DFT results

We ran r2SCAN+U on rhombohedral SnNiF6 [R-3] and found that its percentage of the positive CTE contribution offset by negative-Grüneisen modes at room temperature (r2SCAN+U) is 0.00 %, its r2SCAN+U linear expansion coefficient α_L along the direction of greatest thermal expansion at room temperature is 34.8 ppm/K, its minimum directional thermal expansion coefficient at room temperature (r2SCAN+U) is 0.5 ppm/K and its lowest axial thermal expansion coefficient α_min at room temperature calculated with r²SCAN+U is 0.5 ppm/K.